Calculations on AlB2P2Sb in P3m1 (on the lattice of GaB2P2Sb) with PET-OMat-S (machine-learned potential) yield a lowest zone-center optical phonon frequency (negative if imaginary) of 93.90 1/cm.
Calculations on Ca6Se3O2 in C2/m (+1% biaxial strain in the (001) plane) with DFT-r2SCAN yield a lowest zone-center optical phonon frequency (negative if imaginary) of 51.47 1/cm.
Calculations on CaAl2Si2O8 in P-3 with DFT-r2SCAN yield a lowest zone-center optical phonon frequency (negative if imaginary) of 120.3 1/cm, a Tr(κ_L)/3 at room temperature of 10.49 W/m·K, a κ_L (⊥ c, 300 K) of 12.12 W/m·K, a lattice thermal conductivity parallel to c (300 K) of 7.228 W/m·K and an isotropic average of the lattice thermal conductivity tensor at room temperature in the absence of isotopic disorder of 10.54 W/m·K. As measured, CaAl2Si2O8 (anorthite, P-1) has a thermal conductivity of 1.68 W/(m K) (average over directions) and a thermal conductivity of 1.69 W/(m K) (293 K).
Calculations on NaAlTe2 in C2 with DFT-r2SCAN yield a lowest zone-center optical phonon frequency (negative if imaginary) of 38.19 1/cm, an average ε_∞ of 3.297 and a zero-frequency electronic refractive index (directional average) of 1.816.
With DFT-PBEsol, we obtain for SrLaAuGa in F-43m (on the lattice of CaLaAuGa) a lowest zone-center optical phonon frequency (negative if imaginary) of 69.20 1/cm.
With PET-MAD-S 1.6 (machine-learned potential), we obtain for TaSc2Ru3 in P4/mmm a lowest zone-center optical phonon frequency (negative if imaginary) of 84.27 1/cm.
With HISS, we obtain for SrMg2In in F-43m a lowest zone-center optical phonon frequency (negative if imaginary) of 109.7 1/cm.
Calculations on Li2ZnI4 in Cmmm with DFT-PBEsol yield a lowest zone-center optical phonon frequency (negative if imaginary) of 38.29 1/cm, an average ε_∞ of 4.936 and a zero-frequency electronic refractive index (directional average) of 2.222.
With DFT-r2SCAN, we obtain for Ra3Sr3S2O4 in P-1 a lowest zone-center optical phonon frequency (negative if imaginary) of -34.00 1/cm, an average ε_∞ of 4.068 and a zero-frequency electronic refractive index (directional average) of 2.017.
With DFT-PBEsol, we obtain for Ga7N2P2As3 in R3m (-0.75% biaxial strain in the (0001) plane) a lowest zone-center optical phonon frequency (negative if imaginary) of 37.41 1/cm.
With PET-OMat-S (machine-learned potential), we obtain for ScAu4 in I4/m (+2.4% uniaxial strain along [110], other dimensions held) a lowest zone-center optical phonon frequency (negative if imaginary) of 63.01 1/cm.
With MACE-MPA-0 (machine-learned potential), we obtain for ScAgAl in P-6m2 a lowest zone-center optical phonon frequency (negative if imaginary) of 105.2 1/cm.